Simulation summary

Calculations on Cr1 N2 Ta1 (space group P3m1, #156) (moments aligned ferromagnetically) with GGA-PBEsol yield a net magnetization of 0.32 μB/atom. With AM05, we obtain for Co2 Fe1 Mn1 Ni4 (space group Pmm2, #25) a net magnetization of 1.27 μB/atom. Calculations on Al1 Mo4 Se8 (space group F-43m, #216) with GGA-PBE yield a net magnetization of 0.07 μB/atom. Calculations on F10 Mn1 Sr2 Zn2 (space group C2/m, #12) with PBE+U yield a net magnetization of 0.00 μB/atom.